formula, space group, theory, formation energy from the elements [eV per atom]
PbSnCdTe3, No. 107, PET-OMAD-S (machine-learned potential), -0.3